DFT results

cubic CrSi (P2_13), -1.5% biaxial strain in the (110) plane | PET-OMat-S (machine-learned potential) | strain energy Es: 6.528 meV per atom | average in-plane stress (tensile positive): -5.894 GPa
rhombohedral Co4Pd (R-3m), no spin | PBEsol | N(E) within ~0.2 eV of EF: 2.403 states/eV per atom
MnP-type PdSi (Pnma), at 4.5 GPa | SCAN | N(E) within ~0.2 eV of EF: 0.228 states/eV per atom
orthorhombic Rb2SiAsP (Ima2), on the lattice of K2SiAsP | HSE12s | calculated smallest valence-to-conduction band gap at the same k-point: 2.408 eV
ZnPd2Ag (Fm-3m) | HSE06 | ΔEf: -0.4 eV/atom
monoclinic C2F6S (P2_1/m) | GW (G₀W₀@HSE06) | calculated band gap: 9.3 eV
monoclinic Pd5NiGe4 (Pm), -0.75% uniaxial strain along [100] | r2SCAN | V/N: 16 A^3/atom
tetragonal Ge2CdBi2 (I4/mmm), on the lattice of Sn2CdBi2 | PBEsol | N(E) within ~0.2 eV of EF: 0.549 states/eV per atom
Sr2CdPBi (P4/mmm) | PET-MAD-S 1.6 (machine-learned potential) (remark: without LO-TO splitting) | ω_max(Γ): 387 cm⁻¹
CdGeSe (P3m1) | rSCAN | reflectance at 589 nm: 69.70 % | refractive index at 589 nm: 3.077 | imaginary part of the refractive index at 589 nm: 4.899 | refractive index at 193 nm: 0.908 | imaginary part of the refractive index at 193 nm: 1.828
baddeleyite-type HfO2, -1.5% biaxial strain in the (001) plane | PBEsol | longest Hf bond length in the first coordination shell: 2.232 angstrom | perpendicular strain ε⊥ along the (001) normal: 1.470 %
orthorhombic Cd5HgSTe5 (Pmm2) | PET-OMat-S (machine-learned potential) | V/N: 35 A^3/atom
monoclinic C6Cl4S4 (P2_1/c), +1.2% uniaxial strain along [001] | vdW-DF-cx | mh* (harmonic average over directions): 3.047 m₀
cubic CTe2 (Pa-3) | HSE06 | calculated band gap: 1.8 eV
triclinic ordered Mg0.25Cd0.25Hg0.5Se (P-1) | HLE17 | calculated smallest valence-to-conduction band gap at the same k-point: 1.682 eV
orthorhombic ordered Sn0.4Ge0.6Se0.4Te0.6 (Imm2) | r2SCAN | lattice parameter a: 4.161 angstrom | unit-cell edge length b: 6.049 angstrom | c-axis lattice parameter: 22.47 angstrom | D_calc: 5.850 g cm⁻³ | avg. NN distance rNN: 2.793 angstrom | minimum distance from Ge to its nearest neighbors: 2.644 angstrom
trigonal PbHgS2 (P3m1), on the lattice of SnHgS2 | r2SCAN | avg. NN distance rNN: 2.859 angstrom | mean distance d_avg of the 6 nearest atoms from the Pb site: 2.654 angstrom
monoclinic Ti2Mo5 (C2/m) | r2SCAN | lattice parameter a: 10.04 angstrom | unit-cell edge length b: 3.145 angstrom | c-axis lattice parameter: 7.006 angstrom | D_calc: 8.721 g cm⁻³ | avg. NN distance rNN: 2.688 angstrom | conventional unit cell angle β: 97.87 deg
triclinic C12H10Cl2HgN2O4 (P-1), at 1.5 GPa | rVV10 (remark: doubtful) | mh* (harmonic average over directions): 1.997 m₀
Zr4Pd3Au (Pm) | PBEsol | V/N: 19 A^3/atom
tetragonal ordered Ga0.8Al0.2P (I-4m2), at 6 GPa | PBEsol | strong optical absorption onset E_onset at 10 μm⁻¹: 2.972 eV | reflectance at 589 nm: 32.19 % | refractive index at 589 nm: 3.622 | imaginary part of the refractive index at 589 nm: 0.021 | imaginary part of the refractive index at 193 nm: 3.040
InGa4P2As3 (Imm2), -1% uniaxial strain along [010] | PBEsol | mh* (harmonic average over directions): 0.304 m₀ | strain energy Es: 0.861 meV per atom | tension-positive uniaxial stress: -1.158 GPa
tetragonal Cs2InCl5 (P4/mmm), -1% uniaxial strain along [100] | LDA (remark: doubtful) | mh* (harmonic average over directions): 1.756 m₀
rhombohedral InGa3BAs5 (R3m) | PBEsol | N(E) within ~0.2 eV of EF: 0.035 states/eV per atom